Compound	Symmetry	Functional	Volume [Å³/atom]
La2ZnO4	P42/ncm	HSE06	14.1